| compound | symmetry | case | functional | remark | result | measured |
|---|---|---|---|---|---|---|
| Se4Ti5 | I4/m | - | r²SCAN+rVV10 | - | DOS near E_F (about ±0.4 eV) 0.742 states/eV per atom | - |
| Zr4Cu2Au2AlGa3 | Cmm2 | - | r2SCAN | - | crystal density 8.098 g/cm^3; mean distance to the closest neighbouring atom 2.613 Å; unit cell dimension a 8.628 Å; b-axis lattice constant 8.630 Å; c-axis length 6.180 Å; average distance between Au and its 8 nearest neighbours 2.699 Å | - |
| Rh2ScZr(110) surface | Fm-3m | 11.4 Å thick layer | rev-vdW-DF2 | - | DOS near E_F (about ±0.2 eV) 0.588 states/eV per atom | - |
| TiV5 | C2/m | Zr substituting for Ti, 1 in 4 | r2SCAN | - | DOS near E_F (about ±0.4 eV) 1.498 states/eV per atom | - |
| Ag2GaGeSr(100) surface | I4mm | 6.7 Å thick layer | PBEsol | - | mean distance to the closest neighbouring atom 2.684 Å; extent of the slab's atomic coordinates along the surface normal 5.037 Å; shortest interatomic distance 2.469 Å | - |
| MoSe8TaW2 | P-6m2 | Vac_Se (q = 0) defect (site 2 of 4), 36-atom host supercell, chemical potentials taken from the elemental phases | r²SCAN+rVV10 | - | E_form 3.50 eV | - |
| Ag2BeGeS4 | I-4 | In_Ge defect, substitution level 1/4 | vdW-DF3-opt2 | doubtful: it includes the strain energy of another functional's geometry | energy of substitution 0.28 eV | - |
| O3SnZr | R-3 | two-dimensional crystal, 1L | LDA | doubtful | electron band mass 1.58 m0 | - |
| monostrontium ruthenate (SrRuO3) | P6_3/mmc | - | HSE06 | doubtful: it includes the strain energy of another functional's geometry | enthalpy of formation -1.84 eV atom⁻¹ | - |
| HgMgTlY(110) surface | F-43m | 7.6 Å thick layer | HSE06 | - | calculated band gap 0.00 eV | - |
| CuIn5S4Se4 | P-42m | Vac_Se (q = 0) defect, calculated in a cell of 28 atoms | r2SCAN | - | calculated widest gap in the density of states around E_F 0.680 eV; calculated occupied-unoccupied gap 0.680 eV | CuIn5S4Se4 (phase not stated): band gap 1.3 eV (film, spray-pyrolysed) |
| Ge6NbTi2 | C222 | - | PBEsol | - | wavenumber of the lowest-lying optical phonon at the Brillouin zone centre (negative if imaginary) 98.41 cm-1 | - |
| cesium dibromoiodate(I) (CsIBr2) | R-3m | - | HSE06 | - | electron band mass 0.77 m0 | - |
| CaCu2Ga2Sc(11-20) surface | P-3m1 | 6.4 Å thick layer | r2SCAN | - | surface energy per unit area 1.50 J/m2 | - |
| C2InSZr4 | P-6m2 | S_C (q = 0) defect, 32-atom host supercell, chemical potentials taken from the elemental phases | MS0 | doubtful: it includes the strain energy of another functional's geometry | E_form -0.28 eV | - |
| 1T'-tantalum(IV) telluride | C2/m | - | rVV10 | - | DOS near E_F (about ±0.4 eV) 0.422 states/eV per atom; shear modulus (VRH average) 24.44 GPa; E_VRH 61.33 GPa; polycrystalline Poisson's ratio ν (Hill average) 0.255 | - |
| LaTaO4 | I41/a | (101) surface, 9.7 Å film | PBEsol | - | ionisation energy 5.27 eV | - |
| Ga4SSe3 | Cm | two-dimensional crystal, 1L | PBEsol+D3 | doubtful | ionisation energy 5.95 eV | - |
| TlCO2H(001) surface | Pnna | 5.8 Å thick layer | HSE06 | - | calculated minimum vertical band gap 4.032 eV | - |
| Ir5Zr | P2/m | - | r2SCAN | - | bulk modulus 309 GPa | - |
| MnCu3O4 | Fmmm | - | WC | doubtful: it includes the strain energy of another functional's geometry | enthalpy of formation -0.87 eV atom⁻¹ | - |
| hexagonal Pd2Ge | P-62m | Al substituting for Pd (4-fold site), 8.33% Al | HSE06 | - | DOS near E_F (about ±0.4 eV) 0.215 states/eV per atom | - |
| H6IrKPb | P3m1 | Vac_K (q = 0) defect, calculated in a cell of 72 atoms | r2SCAN | - | average outward displacement of the defect's nearest neighbors -0.050 Å; greatest distance moved by any host atom 0.714 Å | - |
| NbTi5(010) surface | Amm2 | 9.8 Å thick layer | PBEsol | - | electron work function 3.46 eV | - |